DFT results

At the r2SCAN level, orthorhombic Ag7 F2 S2 Se1 in Imm2, #44 shows an interband part of Im ε(ω) at a photon energy of 0.5 eV of 13, an interband part of Im ε(ω) at a photon energy of 0.75 eV of 8.5, an interband part of Im ε(ω) at a photon energy of 1 eV of 3.6, an interband part of Im ε(ω) at a photon energy of 1.25 eV of 1.8, an interband part of Im ε(ω) at a photon energy of 1.5 eV of 2.1 and an interband part of Im ε(ω) at a photon energy of 2 eV of 2.1.
At the r2SCAN level, tetragonal Mn4 Ru1 V5 in P4/mmm, #123 shows an interband part of Im ε(ω) at a photon energy of 0.5 eV of 47, an interband part of Im ε(ω) at a photon energy of 0.75 eV of 45, an interband part of Im ε(ω) at a photon energy of 1 eV of 39, an interband part of Im ε(ω) at a photon energy of 1.25 eV of 27, an interband part of Im ε(ω) at a photon energy of 1.5 eV of 26 and an interband part of Im ε(ω) at a photon energy of 2 eV of 21.